Simulation summary

We ran DFT (PBE) on PdPtSbSn(112̄0) surface (space group P3m1, no. 156) (t_film = 8.2 Å) and found that its density of states within about 0.2 eV of the Fermi level is 0.564 states/eV per atom.